1. Na4Cu2S3 [Cm]: hybrid DFT (HSE06) theoretical energy gap 2.78 eV
2. F$_6$KLiTi [No. 129]: r²SCAN+U magnetic moment 0.00 μB per atom
3. Lu$_3$O$_6$Rh [No. 14]: r²SCAN+rVV10 V/N 11.9 Å³/atom
4. Fe$_6$NRh$_2$ [No. 99]: DFT (r2SCAN) V/N 12.1 Å³/atom
5. Li$_2$Ni$_3$O$_6$ [No. 2]: r²SCAN+U theoretical energy gap 0.56 eV
6. VO2 [I4/m]: r²SCAN+U theoretical density 4.05 g/cm^3, energy above the lowest-energy combination of other phases 7 meV per atom [expt.: VO2 (P21/c): density = 4.65 g/cm³ (specific gravity)]
7. As$_2$S [No. 59]: r²SCAN+rVV10 theoretical density 3.97 g/cm^3, cohesive energy E$_c$ 3.11 eV atom⁻¹, DOS at E$_F$ 0.008 per eV per atom
8. BaCaSn [Pnma]: r²SCAN+rVV10 bulk modulus 31 GPa
9. Ca4Bi2O [I4/mmm]: DD-r²SCANH with spin-orbit coupling theoretical energy gap 1.12 eV
10. potassium auride (KAu) [No. 63]: DFT-PBE magnetic moment 0.00 μB per atom
11. Y4Os3Ga5 [Amm2]: DFT (r2SCAN) magnetic moment 0.00 μB per atom
12. BaLaMnO$_4$ [No. 129]: r²SCAN+U+rVV10 theoretical energy gap 0.00 eV
13. La$_2$N$_2$O$_2$Zr [No. 139]: DFT (r2SCAN) theoretical density 6.42 g/cm^3, energy above the lowest-energy combination of other phases 112 meV per atom, cohesive energy E$_c$ 6.68 eV atom⁻¹
14. AcBa$_2$BiO$_6$ [No. 216]: DFT (r2SCAN) E$_f$ -2.23 eV atom⁻¹
15. LaO$_7$Sr$_2$Ti$_2$ [No. 107]: DFT (r2SCAN) (remark: the magnetic order is undecided) magnetic moment 0.00 μB per atom
16. Br$_6$PbTl$_2$ [No. 225]: HSEsol V/N 32.1 Å³/atom
17. FeMn$_3$Sc$_2$ [No. 166]: DFT (r2SCAN) V/N 16.5 Å³/atom
18. KLiO$_5$Si$_2$ [No. 4], gap: HSE06, wavelength: 589, thickness: 500: DFT (r2SCAN) theoretical Kane energy at the minimum direct band gap 0.15 eV
19. FFeO$_2$Sr [No. 46]: r²SCAN+U magnetic moment 0.00 μB per atom
20. AsBiKRb [No. 19]: r²SCAN+rVV10 theoretical energy gap 0.69 eV
21. BLi$_3$Se$_3$ [No. 176]: DFT-PBE elastic shear modulus 7 GPa, Young's modulus 18 GPa
22. Y2BiAs [Fd-3m]: DFT (r2SCAN) E$_f$ -1.44 eV atom⁻¹
23. Cl$_4$La$_2$O$_2$Zn [No. 115]: r²SCAN+rVV10 constant-volume dP/dT at 300 K calculated with the r2SCAN functional 1.43 MPa/K
24. zinc-blende gallium antimonide: DFT (r2SCAN) theoretical density 5.52 g/cm^3, energy above the lowest-energy combination of other phases -235 meV per atom, cohesive energy E$_c$ 2.93 eV atom⁻¹ [expt.: density = 5.61 g/cm³ (cubic), cohesive energy = 134 kcal/mol]